## CuAlS2, doped with 10^18.6 cm⁻³ Mg, grown at 450 °C with anion share 1 and copper share 0.5
VASP (PBEsol) results
log10 p (cm^-3): 19.48
log10 of the compensating charge density in e/cm³: 16.12
chemical potential excess over saturation: -0.0192 eV

## solid solution of 15 mol% ZnSe in ZnS, Na-doped at a level of 10^17 cm⁻³, grown under hydrogen (10^−1 bar, 1000 °C, anion share 1) and thermally annealed at 500 °C
Our DFT code (r²SCAN) results
remark: hydrogen from H2 or its compound with the anion, whichever gives it the lower chemical potential
log10 p (cm^-3): 17.15
chemical potential excess over saturation: -0.499 eV

## solid solution of 50 mol% ZnTe in CdTe, P-doped at a level of 10^20 cm⁻³, grown under hydrogen (10^−1 bar, 650 °C, anion share 0) and thermally annealed at 400 °C
VASP (PBEsol) results
log10 p (cm^-3): 20.00
acceptor depth: 0.0472 eV
log10 of the compensating charge density in e/cm³: 16.62
chemical potential excess over saturation: 0.158 eV

## sample of MoS2 with 10^18.5 Ta and 10^16.6 O dopant atoms per cubic centimeter that was grown at 1100 °C (anion share 1, hydrogen pressure 10^−4 bar) before annealing at 600 °C
Our DFT code (r²SCAN) results
remark: hydrogen from H2 or its compound with the anion, whichever gives it the lower chemical potential
log10 p (cm^-3): 18.02
acceptor depth: 0.0980 eV
chemical potential excess over saturation: -0.456 eV